PET-OMAD-S (machine-learned potential) gives monoclinic Ti$_{3}$N$_{2}$O$_{3}$ (space group Cm, monoclinic) (biaxially strained by -1% in the (010) plane) a strain energy per atom of 2.240 meV/atom and an average in-plane stress (σ$_{xx}$ + σ$_{yy}$)/2 (tensile > 0) of -3.174 GPa.

rev-vdW-DF2 predicts that tetragonal SnGeO$_{2}$ (space group P4/nmm, tetragonal) (+3% biaxial strain parallel to (001), zero out-of-plane strain) has a strain energy per atom of 15.61 meV/atom and an average in-plane stress (σ$_{xx}$ + σ$_{yy}$)/2 (tensile > 0) of 5.124 GPa.

MACE-MPA-0 (machine-learned potential) gives orthorhombic barium strontium ruthenium oxide BaSrRu$_{2}$O$_{6}$ (space group Amm2, orthorhombic) (biaxially strained by +2.4% in the (001) plane) a strain energy per atom of 11.86 meV/atom and an average in-plane stress (σ$_{xx}$ + σ$_{yy}$)/2 (tensile > 0) of 5.967 GPa.

PET-OMAD-S (machine-learned potential) gives alpha-copper indium diselenide (-1% uniaxial deformation along [001]) a strain energy per atom of 0.256 meV/atom and a stress along the uniaxial loading direction (positive for tension) of -0.323 GPa.

DFT-PBEsol predicts that FeCoNi2 (space group Pmm2) (+2.4% biaxial strain in the (010) plane, other dimensions held) (remark: doubtful) has a strain energy per atom of 17.05 meV/atom.

PET-MAD-S 1.6+D3(BJ) (machine-learned potential) gives tetragonal lithium copper bromide LiCuBr$_{2}$ (space group P$\bar{4}$m2, tetragonal) (biaxially strained by +1.5% in the (001) plane) a strain energy per atom of 0.568 meV/atom and an average in-plane stress (σ$_{xx}$ + σ$_{yy}$)/2 (tensile > 0) of 0.280 GPa.

DFT-PBEsol predicts that TaO2F (space group P4/mmm) (+1.5% uniaxial strain along [110], other dimensions held) has a strain energy per atom of 3.645 meV/atom and a stress along the uniaxial loading direction (positive for tension) of 5.588 GPa.

DFT-PBEsol gives monoclinic scandium copper indium oxide ScCu$_{2}$InO$_{4}$ (space group C2/m, monoclinic) (biaxially strained by -0.75% in the (001) plane) a strain energy per atom of 1.076 meV/atom and an average in-plane stress (σ$_{xx}$ + σ$_{yy}$)/2 (tensile > 0) of -1.747 GPa.

GFN1-xTB (tight binding) gives monoclinic indium gallium aluminum phosphide InGa$_{2}$AlP$_{4}$ (space group Cm, monoclinic) (biaxially strained by -2% in the (010) plane) a strain energy per atom of 7.984 meV/atom and an average in-plane stress (σ$_{xx}$ + σ$_{yy}$)/2 (tensile > 0) of -2.828 GPa.

DFT (r2SCAN) gives cubic intermetallic BaHg (space group Pm$\bar{3}$m, cubic) (biaxially strained by +2% in the (001) plane) (remark: doubtful) a strain energy per atom of 4.501 meV/atom.

LAK predicts that trigonal magnesium zinc telluride MgZnTe$_{2}$ (space group P3m1, trigonal) (biaxially strained by +1.5% in the (11$\bar{2}$0) plane) has a strain energy per atom of 3.854 meV/atom and an average in-plane stress (σ$_{xx}$ + σ$_{yy}$)/2 (tensile > 0) of 1.141 GPa.

MACE-MPA-0 (machine-learned potential) gives orthorhombic intermetallic Fe$_{6}$Co$_{5}$Ni (space group Pmmm, orthorhombic) (-0.8% uniaxial deformation along [010]) a strain energy per atom of 0.354 meV/atom and a stress along the uniaxial loading direction (positive for tension) of -1.234 GPa.

PET-OMat-S (machine-learned potential) gives hexagonal intermetallic LaGa$_{2}$ (space group P6/mmm, hexagonal) (+1.5% biaxial strain parallel to (0001), zero out-of-plane strain) a strain energy per atom of 5.536 meV/atom and an average in-plane stress (σ$_{xx}$ + σ$_{yy}$)/2 (tensile > 0) of 2.425 GPa.

MACE-MPA-0 (machine-learned potential) predicts that monoclinic SnGe$_{2}$N$_{4}$ (space group Pm, monoclinic) (uniaxially strained by -2.25% along [100], zero transverse strain) has a strain energy per atom of 3.333 meV/atom and a stress along the uniaxial loading direction (positive for tension) of -3.384 GPa.

DFT-PBEsol gives PbSiGe2 (space group P3m1) (-2.4% uniaxial strain along [1-100]) a strain energy per atom of 4.045 meV/atom and a stress along the uniaxial loading direction (positive for tension) of -1.918 GPa.

PET-OMAD-S (machine-learned potential) gives a free-standing 2D crystal of HgSiCSe (ε$_{biax}$ = +6% in plane) a strain energy per atom of 68.56 meV/atom and a mean in-plane 2D stress (positive = tensile) of 5.131 N/m.

DFT-PBEsol gives GeSi2N4 (space group Pm) (+3% uniaxial strain along [010], other dimensions held) (remark: doubtful) a strain energy per atom of 14.15 meV/atom.

DFT-PBEsol gives hexagonal SiO$_{2}$ (silicon dioxide) (space group P6$_{2}$22, hexagonal) (biaxially strained by -1.2% in the (10$\bar{1}$0) plane) a strain energy per atom of 2.819 meV/atom and an average in-plane stress (σ$_{xx}$ + σ$_{yy}$)/2 (tensile > 0) of -2.489 GPa.

PET-OMat-S (machine-learned potential) predicts that tetragonal intermetallic RuNiAl$_{2}$ (space group P4/mmm, tetragonal) (uniaxially strained by -1.5% along [100], zero transverse strain) has a strain energy per atom of 2.515 meV/atom and a stress along the uniaxial loading direction (positive for tension) of -4.197 GPa.

DFT-PBE predicts that trigonal SnSi$_{4}$C$_{5}$ (space group P3m1, trigonal) (-3.6% biaxial strain parallel to (0001), zero out-of-plane strain) has a strain energy per atom of 51.96 meV/atom and an average in-plane stress (σ$_{xx}$ + σ$_{yy}$)/2 (tensile > 0) of -21.24 GPa.

DFT-PBEsol predicts that chalcopyrite-type zinc tin antimonide (uniaxially strained by +1.6% along [001], zero transverse strain) has a strain energy per atom of 1.600 meV/atom and a stress along the uniaxial loading direction (positive for tension) of 1.097 GPa.

PET-OMat-S (machine-learned potential) predicts that α-silicon nitride (space group P31c, trigonal) (biaxially strained by +1.5% in the (0001) plane) has a strain energy per atom of 6.668 meV/atom and an average in-plane stress (σ$_{xx}$ + σ$_{yy}$)/2 (tensile > 0) of 6.739 GPa.

DFT-PBE gives SiGe (space group P-6m2) (-1.6% uniaxial strain along [11-20]) a strain energy per atom of 2.553 meV/atom and a stress along the uniaxial loading direction (positive for tension) of -2.193 GPa.

SevenNet-0 (machine-learned potential) gives a free-standing 2D crystal of MoSSe (ε$_{biax}$ = +2% in plane) a strain energy per atom of 10.40 meV/atom and a mean in-plane 2D stress (positive = tensile) of 2.599 N/m.